Calculated properties

Si, substitutional tantalum impurity (Ta(Si)), charge -1, spin 1, about Td symmetry, nucleus: Si with 3 Si at 2.34 Å and 1 Ta at 2.49 Å, 2.49 Å from the atom with the most spin, mean of 4 alike | r²SCAN on HSE06 geometries (remark: the isotropic part lacks core polarization) | isotropic ²⁹Si hyperfine parameter A_iso: 24.0 MHz | axial component b of the ²⁹Si hyperfine tensor (A∥ = a + 2b): 0.41 MHz
3C-SiC in F-43m, vacancy of Si next to interstitial H, 3C polytype, charge 0, spin 3/2, about C3v symmetry, nucleus: Si with 4 C at 1.85 to 1.89 Å, 1.85 Å from the atom with the most spin, mean of 6 alike | HSE06 (remark: a state with opposed spins is lower; not HSE06's ground state; the isotropic part lacks core polarization) | isotropic ²⁹Si hyperfine parameter A_iso: 10.9 MHz | axial component b of the ²⁹Si hyperfine tensor (A∥ = a + 2b): 0.19 MHz
quartz (SiO2) in P3_221, No. 154, oxygen vacancy (V(O)), charge -1, spin 1/2, about C1 symmetry, nucleus: Si with 3 O at 1.67 to 1.70 Å and 1 Si at 2.43 Å, with the most spin | HSE06 (remark: a lower, rearranged state exists; the isotropic part lacks core polarization) | isotropic ²⁹Si hyperfine parameter A_iso: -660 MHz | axial component b of the ²⁹Si hyperfine tensor (A∥ = a + 2b): -31.5 MHz
β-Si3N4 in P6_3/m, No. 176, nitrogen-on-silicon antisite defect (N(Si)), charge +2, spin 1/2, about Cs symmetry, nucleus: Si with 4 N at 1.73 to 1.75 Å, 3.35 Å from the atom with the most spin, mean of 2 alike | r²SCAN on HSE06 geometries (remark: the isotropic part lacks core polarization) | isotropic ²⁹Si hyperfine parameter A_iso: 3.11 MHz | axial component b of the ²⁹Si hyperfine tensor (A∥ = a + 2b): -0.61 MHz
zinc blende Si0.5Ge0.5, copper substituting for silicon (Cu(Si)), an ordered alloy, charge -2, spin 1/2, about Cs symmetry, nucleus: Si with 4 Ge at 2.41 Å, 5.88 Å from the atom with the most spin, mean of 2 alike | HSE06 (remark: the isotropic part lacks core polarization) | isotropic ²⁹Si hyperfine parameter A_iso: -28.7 MHz | axial component b of the ²⁹Si hyperfine tensor (A∥ = a + 2b): -4.56 MHz